According to HSE06+D3(BJ), AsO (P-1) (remark: doubtful) has a calculated band gap of 0.41 eV.
At the r2SCAN+D3(BJ) level, a Ba<sub>2</sub>GeO<sub>2</sub>S<sub>2</sub>(010) slab (P2<sub>1</sub>/m, No. 11) (15.3 Å film) shows an electron affinity of 2.41 eV.
At the PBEsol level, CaScSe2 (P4/mmm) shows a calculated band gap of 0.00 eV.
At the r2SCAN+SOC level, a KCuTe(11-20) slab (P-6m2, No. 187) (19.7 Å film) (remark: doubtful: it includes the strain energy of another functional's geometry) shows a surface energy of 0.38 J/m2.
At the LDA level, a Mo<sub>2</sub>RhNi(100) slab (I4/mmm, No. 139) (7.5 Å film) (remark: doubtful: it includes the strain energy of another functional's geometry) shows a surface energy of 3.06 J/m2.
At the r2SCAN level, the neutral point defect V<sub>N</sub> in LiCa<sub>2</sub>NSe (P4/mmm, No. 123) (40-atom cell, from the pure elements) (remark: doubtful: it includes the strain energy of another functional's geometry) shows a defect formation energy of 3.80 eV.
At the PBEsol level, the neutral point defect Rh<sub>Ir</sub> in IrRh<sub>3</sub> (Pmmm, No. 47) (32-atom cell, Ir-rich) shows a defect formation energy of 0.07 eV.
According to PET-MAD-S 1.6 (machine-learned potential), a neutral Zr-on-Ta antisite in ZrTaNb2 (P4/mmm) (32-atom cell, from the pure elements) has a defect formation energy of 0.52 eV.
At the AM05 level, La3Zn2Ga (P4/mmm) shows a density of states within about 0.4 eV of the Fermi level of 0.933 states/eV per atom.
At the PBEsol level, MnCo<sub>2</sub>In (Fm-3m, No. 225) shows a net moment of 1.08 μB/atom.
According to HSE06, Sc4HfNi5 (P4/mmm) has a calculated band gap of 0.00 eV.
At the r2SCAN level, Sb substituting for Al in Mn2CoAl (F-43m) (25% Sb) shows a net spin moment of the cell of 34 μB and a largest spin moment on one atom of 3.746 μB.
At the r2SCAN level, a Rh<sub>2</sub>O<sub>3</sub>(100) slab (Pbcn, No. 60) (14.5 Å film) shows a surface energy of 1.57 J/m2.
At the optB88-vdW level, TlKS (Pnma, No. 62) (remark: doubtful: it relaxed to a cell whose proportions differ from the given one's by over 8%) shows an energy of formation of -0.96 eV/atom.
At the PBEsol level, the point defect Zr<sub>Nb</sub> (15-fold site) in Nb<sub>5</sub>AlSn<sub>2</sub> (C2/c, No. 15) (1 in 20) (remark: doubtful: the cells may differ in a second way, such as a distortion that only some of them made, so their differences needn't come from the stated change) shows a density of states within about 0.4 eV of the Fermi level of 0.648 states/eV per atom.
At the PET-OMat-S (machine-learned potential) level, KRbReBr<sub>6</sub> (F-43m, No. 216) (remark: not the ground state) shows a volume of 34.5 Å³/atom.
At the r2SCAN+D3(BJ)-ATM level, the neutral point defect H<sub>i</sub> in Cs<sub>2</sub>Au<sub>2</sub>SnS<sub>4</sub> (Fddd, No. 70) (36-atom cell) shows a net spin moment of the cell of 1 μB and a largest spin moment on one atom of 0.183 μB.
According to r2SCAN, the point defect Al<sub>Sn</sub> in CaSn<sub>2</sub>S<sub>3</sub> (I4/mmm, No. 139) (1 in 10) has a lattice constant a of 4.073 Å, a lattice constant c of 17.36 Å, a mean distance from the doped site to its 6 nearest neighbours of 2.579 Å and a change in volume per atom of -0.963 %.
At the LAK level, a neutral Ti vacancy in MnB2TiO6 (R-3) (40-atom cell) shows a net spin moment of the cell of 16 μB and a largest spin moment on one atom of 3.951 μB.
At the r2SCAN level, a KNaEuNbO<sub>5</sub>(100) slab (P4/nmm, No. 129) (5.6 Å film) (remark: doubtful: it includes the strain energy of another functional's geometry) shows a surface energy of 0.85 J/m2.
According to vdW-DF2, the point defect Pt<sub>Pd</sub> (site 1 of 2) in RhPd<sub>3</sub> (I4/mmm, No. 139) (1 in 24) (remark: doubtful: it includes the strain energy of another functional's geometry) has a substitution energy of 0.01 eV.
According to PBEsol+DMFT, the point defect As<sub>Bi</sub> in Pd<sub>2</sub>BiTe<sub>3</sub> (P-3m1, No. 164) (1 in 6) has a largest lasting moment of a d shell in the paramagnet of 0.045 μB and a largest instantaneous moment of a d shell of 0.796 μB.
At the TM level, a CrIr<sub>2</sub>(10-10) slab (P-62m, No. 189) (12.4 Å film) (remark: doubtful: it includes the strain energy of another functional's geometry) shows a surface energy of 3.08 J/m2.
At the WC level, the point defect Pb<sub>Al</sub> (site 1 of 2) in ordered Ga<sub>0.75</sub>Al<sub>0.25</sub>P (P3m1, No. 156) (1 in 6) (remark: doubtful) shows a net spin moment of the cell of 0.075 μB and a largest spin moment on one atom of 0.009 μB.
At the PBEsol level, the point defect In<sub>Ir</sub> (site 3 of 3) in WIr<sub>2</sub>Co (Amm2, No. 38) (1 in 16) shows a density of states within about 0.4 eV of the Fermi level of 0.693 states/eV per atom, a spin polarisation near the Fermi level of 2.33 % and a largest spin moment on one atom of 0.869 μB.
According to vdW-DF2, Ge substituting for N in Lu2C3N6 (R32) (1 in 18) has a calculated widest gap near the Fermi level of 1.331 eV and a calculated gap between filled and empty levels of 0.097 eV.
At the HSE06 level, a neutral Na-on-Ir antisite in NaBaIrH6 (F-43m) (72-atom cell) shows a calculated widest gap near the Fermi level of 3.066 eV, a calculated gap between filled and empty levels of 0.625 eV, a net spin moment of the cell of 2 μB and a largest spin moment on one atom of 0.242 μB.
According to PBEsol, Ca<sub>2</sub>LaInSe<sub>3</sub>S (Pm, No. 6) has an energy of formation of -1.65 eV/atom.
At the r2SCAN level, a Mn<sub>2</sub>CoSn(110) slab (F-43m, No. 216) (4.2 Å film) shows a work function of 4.30 eV.
According to PBEsol, a ScTi<sub>4</sub>Ir<sub>5</sub>(110) slab (P4/mmm, No. 123) (4.2 Å film) has a density of states within about 0.2 eV of the Fermi level of 0.848 states/eV per atom.
According to HSE06, a CoNiGe(10-10) slab (P-62m, No. 189) (22.8 Å film) has a calculated band gap of 0.00 eV.
According to r2SCAN, CrTiHfN3 (Cm) has a density of states within about 0.4 eV of the Fermi level of 0.383 states/eV per atom, a spin polarisation near the Fermi level of 5.74 % and a largest spin moment on one atom of 2.433 μB.